First-principles data

r2SCAN predicts that Co13Pt3 (Amm2) has a formation energy per atom of -0.02 eV atom⁻¹.